DFT results

Formula & System & Theory & Remark & d_min(N_ads-Zr_surf) [Å] & Largest Δr(Sn–N) upon adsorption [Å] & Largest Δr(C–N) upon adsorption [Å] & Largest Δr(C–H) upon adsorption [Å] \\
\hline
Sn(NMe2)4 adsorbed on fluorinated monoclinic ZrO2(-111), with 18.0 F per nm² & coverage 0.75 per nm², intact & r²SCAN+rVV10 & the surface is metastable, as it has a lower form; a bond of the surface opens & 2.33 & 0.095 & 0.036 & -0.012 \\